Formula & System & Functional & Remark & Ligand uptake energy (negative = exothermic) [eV] \\
\hline
MgF₂(110) surface & reaction Mg* + CO(g) → Mg(CO)* at a top Mg atom (originally bonded to 5 F), simulation cell with a 1.58 nm² cross-section parallel to the surface & ωB97M-V//r2SCAN+rVV10 & not checked against measurements & -0.51 \\
GaF3(01-12) with one added GaF3 unit & reaction Ga* + F* + Al(CH3)3(g) → Ga(CH3)* + AlF(CH3)2(g) at the added Ga atom (originally bonded to 6 F), 2.01 nm² cell & rev-vdW-DF2//r2SCAN+rVV10 & not checked against measurements & -1.74 \\